Computed values

formula, symmetry, lab value, theory, remark, calculated band-gap energy [eV]
boron nitride, No. 187, "BN (phase not stated): band gap = 6.4 eV (300 K, indirect)", HSE06, -, 4.7
Li₅ReO₆, No. 12, -, an optimally tuned hybrid with spin-orbit coupling, -, 4.2
Cs₂PdBi₂, No. 63, -, HSE06, -, 1.0
BaPt(CN)₄, No. 123, -, HSE06, -, 3.5
thorium nitride iodide, No. 129, -, HSE06, -, 3.7
monoclinic zinc tungstate, -, -, DD-r2SCANH with spin-orbit coupling, -, 5.2
LiYSn, No. 186, -, HSE06, -, 0.0
Mo₃Se₂S₄, No. 15, -, HSE06, -, 1.6
Rb₂TlF₃, No. 139, -, r2SCAN+rVV10, -, 3.5
elpasolite-type K₂NaGaF₆, -, -, HSE06, -, 8.8
WS₄, No. 5, -, HSE06, -, 1.9
BiF5, I4/m, -, HSE06, -, 4.7
Li₂Ca₂(CO₃)₃, No. 146, -, PBEsol, -, 4.5
tetragonal PbBi₂Ta₂O₉, -, -, HSE06, -, 2.9
Nd2TiO5, Pnma, -, HSE06, 4f levels left out, 5.2
rock-salt mercury polonide, -, -, r2SCAN+rVV10, -, 0.0
In₂PSBr, No. 156, -, HSE06, -, 1.2
Sr₃P₄, No. 43, -, HSE06, -, 1.5
TaOsGe, Pnma, -, r2SCAN, -, 0.0
HoRh₃O₆, No. 12, -, r2SCAN, 4f levels left out, 1.8
NaLi2Sb, F-43m, -, HSE06, -, 1.2
strontium hydride fluoride, No. 131, -, HSE06, -, 3.9
Cs3Mg2Cl7, I4/mmm, -, HSE06, -, 6.1
In₃Ta₃O₆(BO₃)₂, No. 189, -, r2SCAN+rVV10, -, 1.6
Cs3Nb2Cl15, P321, -, HSE06, -, 2.4
LiIn2PS2, I-4m2, -, HSE06, -, 2.2
WOCl3, Immm, -, HSE06, -, 1.2
Ti₂MoGa, No. 225, -, r2SCANh, -, 0.0
FrBiF₆, No. 148, -, PBEsol, -, 3.2
Rb2CdSiTe4, I-42m, -, HSE06, -, 1.9
CaMg2TeO6, R3, -, HSE06, -, 5.0
α-tellurium dioxide, No. 92, optical gap = 3.75 eV (α), an optimally tuned hybrid with spin-orbit coupling, -, 4.5